Relaxed structures from a DFT study of N on O's site next to Sn on Si's site in SiO2 (P3221)

They can include metastable forms and reference structures, such as a clean host or a free molecule. Learned potentials proposed many of the starting structures, and made any amorphous part.

A periodic cell (NO95Si47Sn, net moment 1 μB), relaxed in HSE06:
144
Lattice="-12.4556 4.3147 0 -2.4911 -12.9442 0 7.4733 4.3147 10.9336" pbc="T T T"
Si -13.656 -6.379 0.004
Si -8.694 -6.386 0.004
Si -6.129 -2.054 0.033
Si -1.19 -2.038 0.031
Si -11.169 -2.02 0.061
O -2.249 -6.296 0.541
O -12.197 2.642 0.635
O -4.745 -10.437 0.667
O -12.242 -6.092 0.719
O -7.269 -6.122 0.71
O -9.729 -1.771 0.737
O -4.705 -1.789 0.745
O -7.177 2.546 0.683
O -2.271 -11.167 1.116
O -9.759 -6.858 1.12
O -4.767 -6.85 1.084
O -7.219 -2.492 1.14
O -4.727 1.764 1.087
O -9.68 1.929 1.06
O -12.223 -2.468 1.203
O -2.193 -2.521 1.204
Si -11.128 2.107 1.723
Si -3.708 -10.924 1.803
Si -1.282 -6.711 1.762
Si -11.177 -6.576 1.828
Si -6.177 -6.573 1.809
Si -8.65 -2.245 1.836
Si -6.138 2.052 1.815
Si -3.639 -2.25 1.875
O -11.591 0.662 2.238
O -1.719 -8.128 2.403
O -11.689 -7.933 2.525
O -6.641 -7.931 2.537
O -9.133 -3.62 2.527
O -4.125 -3.636 2.529
O -6.655 0.701 2.531
O -1.715 0.652 2.491
O -1.427 -5.619 2.93
O -11.011 -5.423 2.943
O -6.019 -5.409 2.915
O 1.422 -1.149 2.943
O -5.993 3.2 2.939
O -3.617 -9.806 2.964
O -8.53 -1.096 2.961
O -3.545 -1.109 3.017
Si -2.63 -8.709 3.606
Si -7.589 -8.611 3.649
Si -10.074 -4.315 3.636
Si -5.06 -4.334 3.637
Si -10.107 4.285 3.643
Sn -0.239 -4.31 3.663
Si -7.576 0 3.658
Si -2.65 0.064 3.669
O -3.52 -7.565 4.31
O -8.554 -7.501 4.309
O -11.035 -3.201 4.313
O -5.977 -3.219 4.348
O -1.386 -2.93 4.328
O -3.609 1.211 4.276
O 1.393 1.04 4.373
O -8.514 1.089 4.381
O -1.688 -9.375 4.732
O -4.138 -5.05 4.748
O -9.139 3.61 4.741
O -9.148 -4.99 4.773
O -6.656 -0.718 4.772
O -4.192 3.692 4.82
O -1.738 -0.456 4.902
N 0.981 -4.865 5.131
Si -3.65 -6.419 5.437
Si 1.394 -6.477 5.55
Si -8.662 -6.369 5.455
Si -6.099 -2.062 5.461
Si -1.254 -1.866 5.523
Si 1.273 2.216 5.468
Si -8.66 2.262 5.479
Si -3.705 2.299 5.469
O -2.212 -6.162 6.136
O 0.252 -1.762 6.095
O -4.667 -1.724 6.118
O -7.229 -6.139 6.158
O -9.587 -2.081 6.162
O -7.244 2.541 6.19
O -2.278 2.525 6.182
O 2.704 2.49 6.154
O -4.726 -6.868 6.557
O 0.275 -6.912 6.624
O -7.078 -2.586 6.635
O 2.723 -2.49 6.598
O -4.761 1.798 6.582
O 0.206 1.783 6.6
O -7.244 6.108 6.564
O -2.195 -2.326 6.751
Si -6.145 -6.579 7.272
Si -1.167 -6.607 7.289
Si -8.52 -2.393 7.318
Si -3.687 -2.158 7.324
Si 1.279 -2.223 7.258
Si -6.175 2.076 7.304
Si -1.218 2.055 7.305
Si 3.789 2.063 7.268
O -4.181 -3.552 7.948
O -1.659 -7.962 7.994
O 0.778 -3.562 7.997
O -6.666 0.719 8.018
O -1.729 0.711 8.03
O 3.317 0.715 8.006
O -4.146 5.031 8.027
O -8.985 -3.728 8.084
O 3.925 3.252 8.348
O 3.976 -5.482 8.355
O -5.989 -5.401 8.363
O -1.042 -5.419 8.369
O 1.392 -1.043 8.357
O -6.025 3.241 8.409
O -1.053 3.208 8.423
O -3.668 -1.028 8.473
Si 2.377 -8.637 9.112
Si -5.067 -4.289 9.073
Si -0.135 -4.3 9.098
Si -7.608 -0.034 9.088
Si 2.371 -0.001 9.097
Si -5.096 4.338 9.134
Si -0.094 4.296 9.122
Si -2.66 0.028 9.158
O 1.444 -7.478 9.73
O 3.804 -3.315 9.749
O -6.017 -3.231 9.833
O -1.094 -3.229 9.822
O -6.04 5.438 9.843
O -1.008 5.42 9.819
O -3.572 1.128 9.892
O 1.474 1.089 9.867
O -4.056 -4.971 10.128
O 0.8 -4.994 10.216
O 3.309 -0.761 10.163
O -6.681 -0.709 10.223
O -1.712 -0.706 10.238
O 0.857 3.609 10.23
O -4.177 3.642 10.26
O 5.675 3.607 10.308
Si 1.302 -6.367 10.894
Si 3.75 -2.143 10.855
Si -1.116 6.626 10.883

A periodic cell (NO95Si47Sn, charge -1), relaxed in HSE06:
144
Lattice="-12.4556 4.3147 0 -2.4911 -12.9442 0 7.4733 4.3147 10.9336" pbc="T T T"
Si -6.146 -10.682 0.004
Si -11.148 -2.117 0.013
Si -1.194 -2.059 0.007
Si -6.195 -2.041 0.004
Si -8.557 -6.397 0.07
Sn -13.43 -6.24 0.07
N -11.637 -5.849 0.535
O -7.054 -6.118 0.614
O -2.23 -6.117 0.598
O -4.734 -10.43 0.724
O -9.745 -1.816 0.746
O -4.768 -1.824 0.717
O -12.236 2.526 0.719
O -7.253 2.523 0.691
O -12.227 -2.563 1.12
O -7.251 -2.533 1.116
O -2.273 -2.503 1.125
O -9.74 1.779 1.089
O -4.755 1.818 1.098
O -4.642 -6.83 1.183
O -2.275 -11.27 1.335
O -9.38 -6.877 1.369
Si -10.932 -6.557 1.828
Si -6.1 -6.579 1.827
Si -1.214 -6.593 1.762
Si -8.662 -2.27 1.85
Si -3.701 -2.28 1.838
Si -11.149 2.064 1.814
Si -6.176 2.081 1.805
Si -3.713 -10.907 1.89
O -11.591 -7.937 2.447
O -6.611 -7.936 2.531
O -1.724 -7.946 2.476
O 0.823 -3.62 2.516
O -6.649 0.716 2.52
O -4.156 -3.65 2.554
O -9.121 -3.627 2.576
O -1.825 0.712 2.58
O -1.084 -5.414 2.867
O -8.503 -1.096 2.947
O 1.465 -1.091 2.916
O -6.03 3.236 2.919
O -3.628 -9.719 2.993
O -6.031 -5.425 2.958
O -3.613 -1.142 2.977
O -10.831 -5.587 3.151
Si -7.571 -8.621 3.634
Si -2.628 -8.632 3.625
Si -0.127 -4.342 3.6
Si -7.564 0.012 3.645
Si -10.038 4.354 3.57
Si -9.993 -4.36 3.722
Si -5.103 -4.324 3.678
Si -2.692 -0.032 3.697
O -3.516 -7.492 4.33
O -1.039 -3.238 4.337
O 1.473 1.121 4.306
O -8.493 -7.518 4.358
O -10.992 -3.283 4.392
O -6.034 -3.211 4.377
O -8.499 1.108 4.364
O -3.636 1.026 4.454
O -1.672 -9.317 4.734
O 0.798 -5.074 4.698
O -6.608 -0.681 4.744
O -9.134 3.647 4.71
O -4.159 3.59 4.745
O -4.194 -5.017 4.818
O -1.705 -0.732 4.763
O -8.988 -4.939 4.853
Si -8.662 2.3 5.44
Si 1.297 2.255 5.434
Si -8.618 -6.373 5.486
Si -3.672 -6.388 5.485
Si 1.302 -6.402 5.454
Si -1.185 -2.086 5.458
Si -6.157 -2.04 5.485
Si -3.717 2.241 5.51
O -7.25 2.62 6.148
O -7.195 -6.196 6.208
O -2.258 -6.106 6.2
O -9.741 -1.778 6.156
O -4.734 -1.805 6.201
O 0.228 -1.788 6.168
O -2.293 2.475 6.223
O 2.696 2.515 6.19
O 0.206 1.775 6.527
O -4.717 -6.956 6.574
O 0.234 -6.837 6.582
O -2.243 -2.581 6.563
O 2.72 -2.48 6.553
O -7.251 -2.449 6.593
O -4.796 1.841 6.635
O -7.246 6.125 6.561
Si -6.128 -6.69 7.302
Si -1.177 -6.567 7.304
Si -3.653 -2.309 7.295
Si -8.68 -2.214 7.295
Si 1.309 -2.225 7.286
Si -1.185 2.016 7.307
Si -6.239 2.098 7.291
Si 3.794 2.071 7.281
O -4.126 -3.701 7.945
O -6.803 0.729 7.906
O -1.652 -7.931 8.016
O 3.31 -7.904 7.992
O 0.82 -3.58 8.004
O -1.626 0.656 8.045
O 3.339 0.716 8.026
O -4.158 4.899 8
O -5.96 -5.555 8.413
O -1.022 -5.408 8.412
O 3.824 -5.361 8.402
O -3.474 -1.157 8.407
O 1.454 -1.059 8.391
O -1.015 3.195 8.402
O 3.932 3.243 8.38
O -6.11 3.207 8.455
Si 2.386 -8.617 9.102
Si -5.115 -4.344 9.061
Si -0.09 -4.303 9.125
Si 4.705 -4.187 9.077
Si 2.36 0.05 9.125
Si -5.111 4.268 9.141
Si -0.117 4.324 9.117
Si -2.556 -0.072 9.17
O -6.155 -3.258 9.578
O 3.737 -3.018 9.655
O 1.445 -7.535 9.831
O -3.491 1.07 9.817
O 1.397 1.174 9.763
O -6.015 5.402 9.841
O -1.068 5.44 9.785
O -1.037 -3.245 9.874
O -4.191 -4.982 10.235
O 0.874 -5.006 10.209
O -4.178 3.561 10.244
O 5.798 3.602 10.206
O -1.575 -0.732 10.265
O 3.236 -0.583 10.326
O -6.89 -0.376 10.304
O 0.794 3.661 10.276
Si 3.768 -1.995 10.906
Si -1.206 6.593 10.913

A periodic cell (NO95Si47Sn, net moment 1 μB), relaxed in DD-r2SCAN (41.7% exact exchange):
144
Lattice="-12.2604 4.2471 0 -2.4521 -12.7414 0 7.3562 4.2471 10.7833" pbc="T T T"
Si -13.426 -6.255 0.007
Si -8.54 -6.265 0.011
Si -6.021 -2 0.031
Si -1.152 -1.981 0.028
Si -10.985 -1.968 0.063
O -2.171 -6.201 0.497
O -4.622 -10.278 0.626
O -7.017 2.499 0.643
O -11.952 2.6 0.586
O -11.998 -5.998 0.675
O -7.1 -6.024 0.664
O -4.586 -1.763 0.7
O -9.536 -1.744 0.697
O -2.185 -10.999 1.139
O -4.641 -6.76 1.11
O -4.604 1.731 1.114
O -9.479 1.868 1.086
O -9.551 -6.745 1.155
O -7.063 -2.464 1.155
O -2.11 -2.476 1.219
O -11.995 -2.436 1.22
Si -1.252 -6.632 1.733
Si -10.937 2.043 1.697
Si -3.631 -10.777 1.781
Si -10.986 -6.495 1.809
Si -6.062 -6.497 1.788
Si -8.502 -2.24 1.812
Si -3.565 -2.23 1.849
Si -6.027 1.992 1.796
O -11.445 0.618 2.177
O -1.707 -8.04 2.345
O -1.699 0.602 2.432
O -11.522 -7.853 2.455
O -6.563 -7.85 2.469
O -9.013 -3.611 2.457
O -4.069 -3.614 2.464
O -6.566 0.642 2.468
O -1.43 -5.567 2.905
O -10.87 -5.377 2.948
O -5.935 -5.367 2.914
O 1.382 -1.176 2.929
O -5.928 3.108 2.939
O -3.577 -9.691 2.957
O -8.414 -1.128 2.96
O -3.515 -1.118 3.003
Si -2.61 -8.575 3.56
Si -7.497 -8.481 3.603
Si -9.94 -4.252 3.593
Si -4.994 -4.267 3.59
Sn -0.275 -4.242 3.608
Si -7.48 -0.009 3.614
Si -2.629 0.062 3.62
Si -9.973 4.212 3.591
O -8.442 -7.354 4.227
O -3.49 -7.417 4.221
O -10.873 -3.116 4.238
O -3.57 1.223 4.192
O -5.901 -3.136 4.258
O -1.389 -2.858 4.263
O -8.408 1.102 4.285
O 1.345 1.058 4.273
O -1.677 -9.19 4.706
O -9.021 -4.88 4.744
O -4.077 -4.932 4.72
O -9.021 3.589 4.714
O -6.57 -0.672 4.752
O -4.144 3.667 4.787
O -1.727 -0.416 4.862
N 0.96 -4.755 5.057
Si -8.509 -6.252 5.388
Si -3.57 -6.301 5.364
Si -5.99 -2.015 5.393
Si -8.516 2.241 5.405
Si 1.268 2.197 5.394
Si -3.631 2.281 5.397
Si 1.399 -6.346 5.477
Si -1.225 -1.815 5.456
O -2.117 -6.069 6.014
O -7.064 -6.039 6.039
O -9.381 -2.02 6.042
O -4.551 -1.703 6.014
O 0.283 -1.728 5.986
O 2.711 2.443 6.035
O -7.087 2.494 6.068
O -2.195 2.491 6.066
O -4.597 -6.761 6.507
O 2.719 -2.458 6.545
O 0.249 1.746 6.545
O -4.639 1.765 6.529
O -7.078 6.01 6.522
O 0.332 -6.794 6.58
O -6.923 -2.558 6.58
O -2.119 -2.29 6.696
Si -6.03 -6.499 7.175
Si -1.126 -6.531 7.191
Si -8.374 -2.384 7.22
Si -3.614 -2.153 7.232
Si 1.265 -2.218 7.161
Si -6.066 2.016 7.204
Si -1.184 2 7.207
Si 3.743 1.996 7.174
O -1.643 -7.889 7.843
O -4.12 -3.546 7.814
O -8.888 -3.722 7.919
O 0.737 -3.556 7.851
O 3.244 0.641 7.852
O -6.581 0.658 7.869
O -1.725 0.659 7.887
O -4.101 4.908 7.879
O 3.898 -5.455 8.296
O -5.914 -5.357 8.291
O -1.057 -5.381 8.301
O 1.34 -1.078 8.287
O -5.958 3.148 8.329
O -1.056 3.118 8.347
O 3.829 3.141 8.289
O -3.631 -1.057 8.397
Si 2.311 -8.512 8.988
Si -5.011 -4.222 8.957
Si -0.161 -4.24 8.981
Si -7.511 -0.039 8.968
Si -2.643 0.025 9.037
Si 2.306 -0.008 8.973
Si -0.112 4.231 8.995
Si -5.042 4.268 9.006
O 1.398 -7.336 9.57
O 3.721 -3.225 9.577
O -1.009 5.385 9.633
O -5.949 -3.132 9.655
O -1.102 -3.147 9.665
O -3.543 1.146 9.723
O 1.428 1.12 9.683
O -5.969 5.39 9.671
O 0.771 -4.886 10.113
O -4.026 -4.848 10.051
O -6.594 -0.65 10.129
O -1.701 -0.657 10.138
O 3.229 -0.711 10.073
O 0.82 3.6 10.134
O -4.132 3.624 10.153
O 5.582 3.595 10.198
Si 1.297 -6.253 10.749
Si 3.703 -2.094 10.708
Si -1.085 6.539 10.738

A periodic cell (NO95Si47Sn, charge -1), relaxed in DD-r2SCAN (41.7% exact exchange):
144
Lattice="-12.2604 4.2471 0 -2.4521 -12.7414 0 7.3562 4.2471 10.7833" pbc="T T T"
Si -6.034 -10.491 0.003
Si -10.962 -2.063 0.007
Si -1.155 -2.003 0.001
Si -8.413 -6.275 0.062
Sn -13.203 -6.108 0.062
N -11.423 -5.737 0.531
O -6.909 -6.029 0.575
O -2.161 -6.009 0.559
O -7.088 2.499 0.634
O -4.61 -10.27 0.678
O -9.545 -1.789 0.694
O -4.639 -1.781 0.663
O -11.988 2.486 0.666
O -11.999 -2.514 1.134
O -7.083 -2.486 1.132
O -2.186 -2.467 1.139
O -9.53 1.752 1.108
O -4.633 1.79 1.12
O -4.532 -6.726 1.187
O -2.191 -11.084 1.342
O -9.199 -6.771 1.364
Si -1.19 -6.505 1.736
Si -10.743 -6.466 1.808
Si -5.993 -6.501 1.797
Si -8.509 -2.256 1.817
Si -3.624 -2.262 1.805
Si -10.952 2.012 1.786
Si -6.068 2.034 1.775
Si -3.637 -10.761 1.861
O -1.722 -7.856 2.406
O -11.415 -7.843 2.382
O -11.464 0.647 2.445
O -6.573 0.67 2.438
O -6.52 -7.856 2.462
O -8.987 -3.615 2.497
O -4.113 -3.631 2.471
O -1.801 0.65 2.499
O -5.958 -5.379 2.943
O -1.095 -5.361 2.862
O -8.395 -1.117 2.939
O 1.429 -1.104 2.905
O -5.964 3.153 2.913
O -3.592 -9.609 2.985
O -3.573 -1.164 2.968
O -10.672 -5.533 3.143
Si -0.151 -4.267 3.548
Si -9.899 4.294 3.518
Si -7.479 -8.48 3.583
Si -2.615 -8.495 3.574
Si -5.045 -4.256 3.617
Si -7.472 0.014 3.588
Si -2.671 -0.029 3.64
Si -9.855 -4.286 3.666
O -3.496 -7.342 4.236
O -1.051 -3.135 4.227
O 1.429 1.147 4.211
O -8.383 -7.352 4.258
O -10.839 -3.182 4.28
O -5.961 -3.123 4.273
O -8.394 1.132 4.26
O -3.603 1.063 4.334
O -1.666 -9.126 4.702
O 0.757 -4.944 4.677
O -1.707 -0.671 4.744
O -6.521 -0.626 4.704
O -9.006 3.638 4.681
O -4.123 3.583 4.724
O -4.14 -4.897 4.774
O -8.868 -4.813 4.819
Si -3.596 -6.261 5.404
Si 1.298 -6.275 5.373
Si -8.464 -6.243 5.407
Si -6.044 -1.984 5.4
Si -1.155 -2.027 5.379
Si -3.647 2.23 5.428
Si 1.295 2.247 5.359
Si -8.51 2.29 5.361
O 0.273 -1.758 6.039
O -9.536 -1.744 6.027
O -7.083 2.576 6.019
O -7.023 -6.091 6.07
O -2.162 -6.006 6.061
O -4.609 -1.776 6.069
O -2.21 2.438 6.09
O 2.707 2.487 6.067
O -4.584 -6.827 6.529
O 0.288 -6.736 6.525
O -2.157 -2.549 6.507
O -7.088 -2.409 6.532
O 2.728 -2.436 6.499
O 0.254 1.75 6.475
O -7.076 6.034 6.511
O -4.671 1.797 6.575
Si -6.016 -6.597 7.198
Si -1.139 -6.487 7.195
Si -3.581 -2.298 7.188
Si -8.528 -2.198 7.188
Si 1.302 -2.208 7.182
Si -6.124 2.042 7.183
Si -1.155 1.965 7.202
Si 3.753 2.019 7.18
O 3.24 -7.818 7.842
O -4.087 -3.686 7.793
O -6.719 0.684 7.761
O -4.11 4.79 7.846
O -1.648 -7.848 7.856
O 0.79 -3.563 7.855
O -1.627 0.608 7.893
O 3.267 0.662 7.872
O -5.911 -5.493 8.333
O -1.025 -5.365 8.327
O 3.739 -5.311 8.315
O -3.442 -1.182 8.323
O 1.399 -1.075 8.307
O -1.029 3.111 8.32
O 3.851 3.151 8.307
O -6.032 3.122 8.36
Si -5.066 -4.273 8.93
Si 4.606 -4.12 8.945
Si 2.328 -8.479 8.976
Si -0.112 -4.235 8.996
Si -2.539 -0.074 9.043
Si 2.3 0.049 8.993
Si -5.05 4.205 9.005
Si -0.138 4.258 8.983
O -6.068 -3.157 9.416
O 3.658 -2.941 9.496
O -3.464 1.082 9.648
O 1.362 1.195 9.594
O -1.068 5.395 9.611
O 1.399 -7.373 9.655
O -1.049 -3.156 9.698
O -5.941 5.358 9.66
O -4.154 -4.866 10.119
O 0.841 -4.882 10.106
O -1.548 -0.674 10.147
O -4.126 3.545 10.127
O 5.695 3.594 10.103
O 3.171 -0.541 10.203
O -6.793 -0.332 10.175
O 0.767 3.646 10.156
Si 3.719 -1.944 10.752
Si 1.279 2.267 10.78
Si -1.17 6.517 10.756

A periodic cell (NO95Si47Sn, net moment 1 μB), relaxed in r2SCAN:
144
Lattice="-12.2978 4.2601 0 -2.4596 -12.7802 0 7.3787 4.2601 10.8319" pbc="T T T"
Si -13.463 -6.264 0.004
Si -8.559 -6.271 0.014
Si -6.039 -1.992 0.027
Si -1.148 -1.984 0.029
Si -11.015 -1.964 0.06
O -2.151 -6.204 0.475
O -4.608 -10.298 0.612
O -7.093 -6.03 0.646
O -7.008 2.515 0.62
O -11.963 2.601 0.577
O -12.009 -6.004 0.65
O -4.578 -1.756 0.675
O -9.541 -1.741 0.674
O -4.625 -6.788 1.142
O -4.591 1.724 1.144
O -9.476 1.86 1.119
O -2.164 -11.045 1.165
O -9.554 -6.771 1.185
O -7.062 -2.485 1.179
O -2.098 -2.5 1.238
O -12.009 -2.449 1.247
Si -1.251 -6.653 1.74
Si -10.959 2.028 1.712
Si -3.633 -10.82 1.792
Si -11.016 -6.524 1.815
Si -6.074 -6.528 1.799
Si -8.525 -2.259 1.818
Si -6.041 1.986 1.803
Si -3.576 -2.247 1.852
O -11.461 0.574 2.17
O -1.717 -8.082 2.337
O -11.564 -7.906 2.438
O -9.05 -3.652 2.444
O -1.704 0.577 2.426
O -6.588 -7.907 2.455
O -4.099 -3.648 2.451
O -6.593 0.615 2.456
O -1.467 -5.592 2.932
O -3.603 -9.737 2.992
O -10.934 -5.409 2.983
O -5.981 -5.404 2.957
O -8.461 -1.153 2.996
O 1.367 -1.203 2.967
O -3.551 -1.135 3.029
O -5.974 3.099 2.974
Si -2.627 -8.596 3.577
Si -7.532 -8.511 3.617
Si -9.987 -4.266 3.607
Si -5.028 -4.278 3.609
Sn -0.268 -4.268 3.639
Si -7.516 -0.011 3.63
Si -2.646 0.058 3.635
Si -10.016 4.225 3.605
O -8.486 -7.36 4.225
O -3.527 -7.423 4.22
O -10.93 -3.105 4.236
O -3.599 1.237 4.195
O -5.952 -3.129 4.261
O -1.413 -2.858 4.263
O -8.461 1.121 4.28
O 1.327 1.082 4.268
O -1.681 -9.184 4.749
O -9.058 -4.871 4.785
O -4.095 -4.915 4.764
O -6.595 -0.645 4.799
O -9.05 3.631 4.755
O -4.161 3.699 4.825
O -1.736 -0.402 4.898
N 0.998 -4.731 5.112
Si -8.529 -6.262 5.411
Si -3.577 -6.307 5.387
Si -6.004 -2.009 5.422
Si 1.28 2.217 5.417
Si -8.537 2.259 5.427
Si -3.635 2.295 5.421
Si 1.417 -6.35 5.498
Si -1.22 -1.82 5.479
O -2.099 -6.074 6.017
O -7.06 -6.04 6.044
O -9.375 -2.027 6.041
O -4.537 -1.703 6.019
O 0.309 -1.723 5.995
O 2.748 2.463 6.041
O -7.079 2.508 6.065
O -2.175 2.513 6.07
O -4.585 -6.789 6.559
O 0.361 -6.81 6.63
O -6.914 -2.567 6.642
O 2.755 -2.469 6.599
O 0.278 1.745 6.595
O -4.625 1.758 6.583
O -7.072 6.014 6.574
O -2.098 -2.315 6.744
Si -1.125 -6.554 7.223
Si -6.044 -6.527 7.206
Si 1.275 -2.234 7.194
Si -6.08 2.009 7.233
Si -1.181 2 7.238
Si 3.762 1.99 7.207
Si -8.393 -2.4 7.258
Si -3.616 -2.175 7.262
O -4.133 -3.59 7.827
O -1.648 -7.937 7.855
O -8.916 -3.762 7.937
O 0.739 -3.598 7.866
O -6.61 0.629 7.877
O -1.733 0.638 7.901
O 3.248 0.612 7.862
O -4.122 4.892 7.883
O 3.876 -5.484 8.357
O -5.954 -5.394 8.355
O -1.086 -5.41 8.362
O 1.319 -1.1 8.351
O -6.005 3.139 8.385
O -1.081 3.117 8.404
O 3.824 3.128 8.354
O -3.657 -1.082 8.45
Si 2.313 -8.542 9.035
Si -0.172 -4.253 9.025
Si -5.038 -4.235 8.998
Si -7.552 -0.036 9.008
Si 2.298 -0.005 9.013
Si -5.071 4.279 9.04
Si -0.125 4.25 9.033
Si -2.662 0.025 9.076
O 1.386 -7.347 9.598
O 3.71 -3.21 9.601
O -1.037 5.428 9.647
O -5.994 -3.123 9.672
O -1.126 -3.138 9.69
O 1.404 1.149 9.695
O -3.582 1.163 9.743
O -6.011 5.423 9.688
O -4.046 -4.83 10.127
O 3.23 -0.677 10.148
O 0.771 -4.877 10.182
O -6.624 -0.625 10.194
O -1.708 -0.628 10.206
O 0.812 3.646 10.204
O -4.148 3.662 10.212
O 5.605 3.634 10.271
Si 1.309 -6.266 10.802
Si 3.72 -2.083 10.759
Si -1.083 6.571 10.788
